Calculated properties

- Cu2P2Cl (space group P2_1/c, #14): r2SCAN+rVV10 total magnetic moment per atom 0.00 Bohr magnetons per atom
- CaScSi (calcium scandium silicide) (space group Pnma, #62): r2SCAN total magnetic moment per atom 0.33 Bohr magnetons per atom
- Zn2CO4 (space group Pnma): r2SCAN total magnetic moment per atom 0.00 Bohr magnetons per atom
- LiLa2Th2Te5 (space group R-3m): r2SCAN+rVV10 total magnetic moment per atom 0.00 Bohr magnetons per atom
- CaMn2O5 (calcium manganese oxide) (space group C2/m, #12): r2SCAN+U total magnetic moment per atom 0.00 Bohr magnetons per atom
- CdZnSiO4 (space group I2_12_12_1, #24): PBEsol total magnetic moment per atom 0.00 Bohr magnetons per atom
- YbB2 (ytterbium boride) (space group P6/mmm, #191): PBE total magnetic moment per atom 0.00 Bohr magnetons per atom
- ErNi2Sn2 intermetallic (space group P2_1/m, #11): r2SCAN (remark: 4f moments left out) total magnetic moment per atom 0.00 Bohr magnetons per atom